Calculated properties

[r2SCAN meta-GGA] InGaZnO4 quenched into the amorphous state at 3 K ps⁻¹, O atom (bonded to 2 Ga and 1 Zn; to 1 In, 2 Ga and 1 Zn without the defect; 2.46 Å from the defect) at an O vacancy (charge 0; the missing O was bonded to 2 Ga and 2 Zn; nearest metals Ga at 1.5 Å, Zn at 1.8 Å, Zn at 1.9 Å, Ga at 2.4 Å and Zn at 3.5 Å) (remark: such values missed their lab check; a learned potential made the glass): nuclear quadrupole coupling constant C_Q of ¹⁷O = 4.86 MHz, EFG asymmetry parameter η = 0.80